Computed values

UAc6O12 in R-3; DFT (r2SCAN); avg. Bader vol. (Ac): 22.6 Å3; avg. Bader vol. (U): 14.9 Å3; avg. Bader vol. (O): 16.5 Å3
C9H11N3O2S in P-1; r2SCAN+rVV10; avg. Bader vol. (C): 9.1 Å3; avg. Bader vol. (H): 5.3 Å3; avg. Bader vol. (O): 14.1 Å3; avg. Bader vol. (N): 14.3 Å3; avg. Bader vol. (S): 31.6 Å3
Sc7BBr12 in R-3; r2SCAN+rVV10; avg. Bader vol. (Sc): 11.5 Å3; avg. Bader vol. (B): 22.5 Å3; avg. Bader vol. (Br): 33.2 Å3
C13H13Br3O3 in P-1; r2SCAN+rVV10; avg. Bader vol. (C): 7.9 Å3; avg. Bader vol. (H): 6.5 Å3; avg. Bader vol. (O): 15.0 Å3; avg. Bader vol. (Br): 36.0 Å3
TaFeZn2O6 in P2_1/m; r2SCAN+U; avg. Bader vol. (Zn): 9.3 Å3; avg. Bader vol. (Fe): 7.6 Å3; avg. Bader vol. (Ta): 8.8 Å3; avg. Bader vol. (O): 11.6 Å3
IrCoCuS4 in Imma; DFT (r2SCAN); avg. Bader vol. (Cu): 13.7 Å3; avg. Bader vol. (Co): 9.2 Å3; avg. Bader vol. (Ir): 15.1 Å3; avg. Bader vol. (S): 18.6 Å3
TiMo15 in Cmmm; DFT (r2SCAN); avg. Bader vol. (Ti): 9.8 Å3; avg. Bader vol. (Mo): 16.0 Å3
Al4HfSc3 in Pmma; DFT (r2SCAN); avg. Bader vol. (Sc): 12.5 Å3; avg. Bader vol. (Hf): 20.1 Å3; avg. Bader vol. (Al): 23.7 Å3